Calculated properties

Crystal & Symmetry & System & Method & a-axis length [Å] & c-axis length [Å] & Average distance from the dopant site to its 4 nearest neighbors [Å] & Atomic volume change ΔΩ/Ω$_{0}$ [%] \\
\hline
LaRhC$_{2}$ & No. 76 & Pd incorporated on the Rh sublattice (Pd$_{Rh}$), 1 out of 8 & r²SCAN & 3.983 & 15.37 & 2.149 & 0.397 \\